{"formula": "Ge3 Hf1 Zr4", "sg": "I4/mcm", "xc": "GGA-PBEsol", "G [GPa]": 59, "Young's modulus [GPa]": 154}
{"formula": "CuAl2-type Ta2Ni", "xc": "r²SCAN", "G [GPa]": 98, "Young's modulus [GPa]": 258}
{"formula": "Al12 Ba3 Se20", "sg": "Pmn21", "xc": "r²SCAN", "G [GPa]": 18, "Young's modulus [GPa]": 45}
{"formula": "Bi2 Cu1 Sb2", "sg": "R-3m", "xc": "r2SCAN+D4", "G [GPa]": 11, "Young's modulus [GPa]": 29}
{"formula": "La1 O6 Sb1 Ti1", "sg": "P312", "xc": "r²SCAN", "G [GPa]": 57, "Young's modulus [GPa]": 150}
{"formula": "Al7 Hf6 Pd16", "sg": "Fm-3m", "xc": "r²SCAN", "G [GPa]": 65, "Young's modulus [GPa]": 173}
{"formula": "B1 Cr2 Si3 Ta3", "sg": "P63/mcm", "xc": "r²SCAN", "G [GPa]": 138, "Young's modulus [GPa]": 337}
{"formula": "Mn2SiN3", "sg": "Cmc21", "xc": "r²SCAN", "G [GPa]": 64, "Young's modulus [GPa]": 169}
{"formula": "Cd1 O7 Rb2 Zn5", "sg": "Pmn21", "xc": "r2SCAN+rVV10", "G [GPa]": 39, "Young's modulus [GPa]": 103}
{"formula": "ErMn2Si2", "sg": "I4/mmm", "xc": "r²SCAN", "G [GPa]": 90, "Young's modulus [GPa]": 219}
{"formula": "NaNi2AlO6", "sg": "P2/m", "xc": "r2SCAN+U+rVV10", "G [GPa]": 48, "Young's modulus [GPa]": 118}
{"formula": "Ni4Nb2O9", "sg": "Pbcn", "xc": "r2SCAN+U", "G [GPa]": 77, "Young's modulus [GPa]": 201}
{"formula": "Mg3Hf5O13", "sg": "P1", "xc": "r²SCAN", "G [GPa]": 78, "Young's modulus [GPa]": 201}
{"formula": "Co2 Cs1 Na1 P4 S4 Zr6", "sg": "R-3m", "xc": "r²SCAN", "G [GPa]": 56, "Young's modulus [GPa]": 141}
{"formula": "Co1 Mn1 Sc1", "sg": "P4mm", "xc": "r²SCAN", "G [GPa]": 58, "Young's modulus [GPa]": 144}
{"formula": "B2 TiRu", "sg": "Pm-3m", "xc": "r²SCAN", "G [GPa]": 118, "Young's modulus [GPa]": 304}
{"formula": "Cs2Ge2SiO7", "sg": "Cc", "xc": "r2SCAN+rVV10", "G [GPa]": 25, "Young's modulus [GPa]": 66}
{"formula": "Ga6 K1 Pt1", "sg": "P4/nmm", "xc": "r²SCAN", "G [GPa]": 25, "Young's modulus [GPa]": 66}
{"formula": "Ga2 S3", "sg": "P-3m1", "xc": "r2SCAN+rVV10", "G [GPa]": 20, "Young's modulus [GPa]": 51}
{"formula": "cubic KSbF6", "xc": "r²SCAN", "G [GPa]": 9, "Young's modulus [GPa]": 23}
{"formula": "spinel CuCr2Se4", "xc": "r²SCAN", "G [GPa]": 31, "Young's modulus [GPa]": 82}
{"formula": "Hf2Au2N", "sg": "P-3m1", "xc": "r²SCAN", "G [GPa]": 52, "Young's modulus [GPa]": 142}
{"formula": "Al3 Co4 Ta1", "sg": "I4/mmm", "xc": "r²SCAN", "G [GPa]": 119, "Young's modulus [GPa]": 297}
{"formula": "Bi1 Ge1 I1 Se2", "sg": "R3m", "xc": "r2SCAN+D4", "G [GPa]": 15, "Young's modulus [GPa]": 37}
{"formula": "Ba2 Mo1 Ni8 O32 Sr2 V7", "sg": "C2", "xc": "r2SCAN+U", "G [GPa]": 47, "Young's modulus [GPa]": 123}
{"formula": "Al1 Ca2 Ir2", "sg": "Immm", "xc": "r²SCAN", "G [GPa]": 44, "Young's modulus [GPa]": 116}
{"formula": "Al9 Mn3 Sc2", "sg": "Cmcm", "xc": "r²SCAN", "G [GPa]": 60, "Young's modulus [GPa]": 149}
{"formula": "Ni2 Sb1 Sn1", "sg": "Pmma", "xc": "r2SCAN+rVV10", "G [GPa]": 60, "Young's modulus [GPa]": 157}
{"formula": "Ge3 Ir8 Os4 Si5 Ti8", "sg": "R3m", "xc": "r²SCAN", "G [GPa]": 111, "Young's modulus [GPa]": 287}
{"formula": "Cu1 Ge10 Mo1 Se4 Te8", "sg": "P3m1", "xc": "r2SCAN+rVV10", "G [GPa]": 24, "Young's modulus [GPa]": 61}
{"formula": "Ce1 O6 Te2", "sg": "Pbcn", "xc": "r²SCAN", "G [GPa]": 19, "Young's modulus [GPa]": 50}
{"formula": "ZrOs2Si2", "sg": "Pbca", "xc": "r²SCAN", "G [GPa]": 93, "Young's modulus [GPa]": 247}